Calculated properties

Measurements on La2CoO4 (Cmce) find an ordered moment of 2.9 μB (for Co). GGA-PBEsol gives La₂CoO₄ (Cmce) (ferromagnetic configuration) a mean density of states in a window of roughly ±0.4 eV centred on EF of 0.332 states/eV per atom, a spin polarization ratio near the Fermi energy of -59.75 % and a largest atomic spin magnetic moment of 1.458 Bohr magnetons.
AM05 predicts that Mg₄Ag₂Au₄InPb (P2/m) has a mean density of states in a window of roughly ±0.4 eV centred on EF of 0.290 states/eV per atom.
LDA predicts that TaNbC₂ (C2/m) has a mean density of states in a window of roughly ±0.4 eV centred on EF of 0.329 states/eV per atom.
vdW-DF-cx gives CoSnF₆ (I4/m) (NSP calculation) a mean density of states in a window of roughly ±0.4 eV centred on EF of 0.607 states/eV per atom.
r²SCAN gives FeCo₃Ni₃ (P6₃/m) a mean density of states in a window of roughly ±0.4 eV centred on EF of 0.666 states/eV per atom, a spin polarization ratio near the Fermi energy of -58.01 % and a largest atomic spin magnetic moment of 2.992 Bohr magnetons.
GGA-PBEsol gives HfTiZr₂O₂ (P1) (P = 6 GPa) a mean density of states in a window of roughly ±0.4 eV centred on EF of 0.395 states/eV per atom.
MS0 gives Mg₃SnGe₅P₆ (Cm) a mean density of states in a window of roughly ±0.4 eV centred on EF of 0.232 states/eV per atom.
r²SCAN gives In₉GaPb₂ (P4/mmm) (biaxial ε∥ = +1.5%, (010) plane) a mean density of states in a window of roughly ±0.4 eV centred on EF of 0.469 states/eV per atom.
GAM predicts that Co₄FePtNi₁₂ (P1̄) has a mean density of states in a window of roughly ±0.4 eV centred on EF of 1.202 states/eV per atom, a spin polarization ratio near the Fermi energy of -76.16 % and a largest atomic spin magnetic moment of 2.927 Bohr magnetons.
vdW-DF-cx predicts that OsInO₄ (P2₁/c) has a mean density of states in a window of roughly ±0.4 eV centred on EF of 0.627 states/eV per atom, a spin polarization ratio near the Fermi energy of -2.30 % and a largest atomic spin magnetic moment of 0.195 Bohr magnetons.
HSE gives In₂SnGeGa₂Se₆ (Amm2) a mean density of states in a window of roughly ±0.4 eV centred on EF of 0.307 states/eV per atom.
HSE gives Ca3Ta2O3Se4 (P63) (remark: doubtful: the average over energy may be far from the value at the Fermi level itself, and can even change the other way) a mean density of states in a window of roughly ±0.4 eV centred on EF of 0.223 states/eV per atom.
PBEsol+SOC gives Hf₂TiV₂Se₁₀ (P3̄m1) a mean density of states in a window of roughly ±0.4 eV centred on EF of 0.497 states/eV per atom, a largest atomic spin magnetic moment of 1.289 Bohr magnetons and a max. abs. orbital moment on a single atom of 0.021 Bohr magnetons.
HSE03 gives Ni₃Pd₆Sn₂Bi (P3m1) a mean density of states in a window of roughly ±0.4 eV centred on EF of 0.438 states/eV per atom.
optB88-vdW predicts that alpha-NaHg has a mean density of states in a window of roughly ±0.4 eV centred on EF of 0.378 states/eV per atom.
vdW-DF2 gives Cu2HgPbS3Se (Cc) a mean density of states in a window of roughly ±0.4 eV centred on EF of 0.426 states/eV per atom.